Simulation summary

* (110)-oriented Sn4Sr surface [Cmcm], thickness t = 13.7 Å: r2SCAN meta-GGA mean nearest-neighbour (NN) spacing 3.107 angstrom, film thickness t from the outermost nuclear positions 12.08 angstrom, shortest interatomic distance d_min 2.863 angstrom
* H2MnOCl2 [Pnma]: N12 net magnetization 0.83 μB per atom
* (010)-oriented Li5NBr2 surface [Immm], thickness t = 14.9 Å: DFT (PBEsol) mean nearest-neighbour (NN) spacing 2.065 angstrom, film thickness t from the outermost nuclear positions 13.88 angstrom, shortest interatomic distance d_min 1.856 angstrom
* Zr2N2O [C2/m]: HSE06 hybrid DFT theoretical bandgap energy 2.94 eV
* Ba2PN3 [P-1], (001) surface, 6.3 Å film: HISS+SOC theoretical bandgap energy 1.29 eV
* ScIn2Hf4N7 [C2/m], Al substituting for In, 1 in 4: DFT (PBEsol) electronic density of states near the Fermi level (within about 0.4 eV) 0.170 states/eV per atom
* Zr3TiN4 [I4/mmm], (100) surface, 11.2 Å film: vdW-DF2 electronic density of states near the Fermi level (within about 0.2 eV) 0.435 states/eV per atom
* Al6Ga2N6AsP [Cm]: r2SCAN meta-GGA formation energy -0.95 eV atom⁻¹
* Ge2SbS3 [P-1], neutral Sb vacancy, 36-atom cell: r²SCAN+rVV10 mean radial displacement of the defect's first coordination shell (positive outward) -0.074 angstrom, maximum atomic displacement in the host lattice 0.212 angstrom
* GaInLiNaS4 [I-4]: DFT (PBEsol) crystal density 3.078 g cm⁻³, mean nearest-neighbour (NN) spacing 2.385 angstrom, lattice parameter a 5.938 angstrom, mean bond length at the Li site for 4-fold coordination 2.514 angstrom, mean bond length at the Na site for 4-fold coordination 2.670 angstrom
* BaRu4Sb12 [Im-3], Co substituting for Ru, 1 in 8: DFT (PBEsol) energy of substitution -0.16 eV
* (100)-oriented Al3Zr2 surface [Fdd2], thickness t = 7.2 Å: DFT (PBEsol) vacuum work function 3.92 eV
* Zn2Pt3Mg3 [P6_3/mcm], Hg incorporated on the Zn sublattice (Hg_Zn), 1 out of 8: GAM energy of substitution 1.44 eV
* Zn5Ag2Ir [C2/m]: r²SCAN+SOC electronic density of states near the Fermi level (within about 0.4 eV) 0.276 states/eV per atom
* CrCuGeS4 [C2/m], neutral S antisite on the Ge site (S_Ge), simulation box of 28 atoms: r²SCAN+rVV10 total magnetic moment per cell 0.000 Bohr magnetons, maximum local spin moment 2.715 Bohr magnetons
* Cd3NiAu2 [P4/mmm]: r2SCAN meta-GGA average volume per atom 17.5 Å^3/atom
* InAu3 [Fm-3m]: OFR2 (remark: doubtful: the cell and its end members may not have kept one structure) mixing energy relative to Au and In in the Im-3m structure -119.3 meV per atom
* (100)-oriented SnCs2Cl3Br surface [I4mm], thickness t = 8.2 Å: r2SCAN meta-GGA surface energy σ 0.13 J/m^2
* AlCrTi4C2 [P-6m2], Mg incorporated on the Ti sublattice (Mg_Ti) (site 1 of 2), 6.25% Mg doping: r2SCAN meta-GGA lattice parameter a 3.039 angstrom, cell parameter along the c axis 13.80 angstrom, mean dopant-site bond length (CN = 3) 2.230 angstrom, change in cell volume per atom 0.956 %
* Fr2VOF5 [I4mm], (100) surface, 6.3 Å film: r²SCAN+rVV10 electron affinity (EA) 4.20 eV
* trinickel phosphide, (001)-oriented film, ≈10 Å thick, Ni → Pt substitution at the outermost Ni sites: HSE06 hybrid DFT theoretical bandgap energy 0.00 eV
* Ni3IrB2, (100)-oriented film, film thickness ~11 Å, {111}-oriented with respect to the parent cubic axes, Rh in place of the outermost Ir: DFT (PBEsol) mean nearest-neighbour (NN) spacing 2.071 angstrom, vertical distance between the top and bottom atoms 9.887 angstrom, substituent–host nearest-neighbor distance in the film 2.125 angstrom
* TaRuCo [P63/mmc], neutral Co vacancy, 36-atom cell, from the pure elements: AM05 (remark: doubtful: it includes the strain energy of another functional's geometry) formation energy E_f 1.18 eV
* Sc2Y2La2O9 [Cm], neutral Sc antisite on the Y site (Sc_Y) (7-fold site), simulation box of 30 atoms: r2SCAN meta-GGA mean radial displacement of the defect's first coordination shell (positive outward) -0.098 angstrom, maximum atomic displacement in the host lattice 0.764 angstrom